Ir3Rh (C2/m), (010) surface, 4.1 Å film by PET-OMAD-S (machine-learned potential) -> γ_surf 3.1 J/m2